First-principles data

formula  symmetry  system  method  remark  result
LiIO$_3$  No. 173  at a pressure of 10 GPa  DFT-r2SCAN  -  relative volume variation -16.10 %
TaAu  No. 129  (2,2) superlattice  DFT-PBEsol  -  DOS within ~0.4 eV of E$_F$ 0.824 states/eV per atom; ħω_p (directional average) 4.292 eV; ab-plane unscreened plasma frequency 4.853 eV; unscreened plasma frequency along c 2.856 eV; ρ$_{0λ}$ averaged over transport directions 10.12 10⁻¹⁶ Ω m²; ρλ perpendicular to the c-axis 8.256 10⁻¹⁶ Ω m²
MoVCu2Ge4  P4mm  -  PET-OMAD-S (machine-learned potential)  -  enthalpy of formation -0.15 eV/atom
Mg$_6$IrCu$_2$  No. 164  -  AM05  -  mean atomic volume 17.0 Å³/atom
Hf4AuGeC2  P-6m2  -  DFT-PBEsol  doubtful: the average over energy may be far from the value at the Fermi level itself, and can even change the other way  DOS within ~0.2 eV of E$_F$ 0.452 states/eV per atom
ScNbRu$_4$  No. 216  -  DFT-PBEsol  -  enthalpy of formation -0.16 eV/atom
GaAl$_5$P$_5$As  No. 8  +2% biaxial strain parallel to (001), zero out-of-plane strain  DFT-PBEsol  -  E(ε) − E(0) 10.15 meV atom⁻¹; direction-averaged in-plane stress σ$_{ip}$ (positive for tension) 3.754 GPa
HfNiSi$_2$  No. 129  -  r2SCAN-L  -  DOS within ~0.2 eV of E$_F$ 0.597 states/eV per atom
Ba3CaFeRuO9  P3m1  -  SCAN  -  net magnetization 0.40 μB per atom
Ga4AlP2As3  R3m  -1.5% biaxial strain in the (0001) plane  DFT-r2SCAN  -  computed lowest direct bandgap 1.626 eV
Sr2MgAlIn2  Cm  -  DFT (LDA)  doubtful: it includes the strain energy of another functional's geometry  mixing energy relative to Sr$_2$MgIn$_3$ and Sr$_2$MgAl$_3$ in the Cm structure -8.468 meV atom⁻¹
ordered La$_2$Se$_{1.5}$S$_{0.5}$Po  No. 8  -  DFT-r2SCAN  -  average electron effective mass 0.63 m_e
AgAu  Pmma  -  LAK  -  computed bandgap 0.00 eV
CsRbSn$_2$O$_3$  No. 166  -2.4% biaxial strain parallel to (10$\bar{1}$0), zero out-of-plane strain  DFT-HSE06  -  computed bandgap 1.69 eV
Ba$_4$ZnIn  No. 123  -  DFT-HSE06  -  computed bandgap 0.00 eV
Hf$_4$SiP  No. 97  -  DFT-HSE06  -  computed bandgap 0.00 eV
VZrTaO$_6$  No. 102  -  DFT-HSE06  -  max. atomic spin moment m$_s$ 1.666 μ_B
K$_2$CdF$_6$  No. 225  -  DFT (LDA)  -  mean atomic volume 13.8 Å³/atom
Cu$_6$Ga$_2$N  No. 225  -  DFT-PBEsol  -  enthalpy of formation 0.12 eV/atom
SbAlNP  P2221  on the lattice of GaAlNP  DFT-PBEsol  -  DOS within ~0.2 eV of E$_F$ 0.169 states/eV per atom
ordered MgPb$_2$S$_{2.5}$Se$_{0.5}$  No. 25  -  DFT-HSE06  -  lattice constant a 3.995 Å; length of lattice vector b 5.869 Å; cell parameter along the c axis 12.39 Å; density ρ 6.384 g/cm3; average nearest-neighbor distance ⟨d$_{NN}$⟩ 2.752 Å
delta-AuSn  -  [11$\bar{2}$0] axis strained by +1%, remaining dimensions unchanged  DFT-PBEsol  without LO-TO splitting  highest phonon wavenumber at q = 0 (without LO–TO splitting) 161 cm⁻¹
GaGe2Sb  I-42d  -  DFT-r2SCAN  without LO-TO splitting  highest phonon wavenumber at q = 0 (without LO–TO splitting) 276 cm⁻¹
LuCuO$_2$  No. 194  -0.5% isotropic strain within the (10$\bar{1}$0) plane  DFT-PBEsol  without LO-TO splitting  highest phonon wavenumber at q = 0 (without LO–TO splitting) 748 cm⁻¹
HfTaNb$_4$N$_6$  No. 187  -  GAM  -  enthalpy of formation -0.55 eV/atom
ZnSnSb$_2$  No. 122  -  DFT-r2SCAN  -  mean atomic volume 31.5 Å³/atom
BeHg$_4$S$_4$Te  No. 160  -  vdW-DF3-opt2  -  enthalpy of formation -0.23 eV/atom
Na$_2$PbI$_4$  No. 65  +2.4% biaxial strain parallel to (001), zero out-of-plane strain  DFT-r2SCAN  -  E(ε) − E(0) 3.474 meV atom⁻¹; direction-averaged in-plane stress σ$_{ip}$ (positive for tension) 0.553 GPa
CdZn3SeTe2S  Pm  -  DFT-r2SCAN  -  mean atomic volume 26.2 Å³/atom
MgTi$_2$C  No. 194  -  DFT-r2SCAN  -  lattice constant a 3.092 Å; cell parameter along the c axis 14.94 Å; density ρ 3.546 g/cm3; average nearest-neighbor distance ⟨d$_{NN}$⟩ 2.355 Å
NaZnSeH  R-3m  +1.5% biaxial strain in the (11-20) plane, other dimensions held  DFT-PBEsol  -  lowest q = 0 optical phonon frequency ν$_{opt}$ (minus sign if imaginary) 44.88 cm⁻¹; ε$_∞$ (isotropic average) 5.203; mean long-wavelength refractive index 2.281
Sc$_2$S$_2$Te  No. 164  -  DFT-PBEsol  -  enthalpy of formation -1.65 eV/atom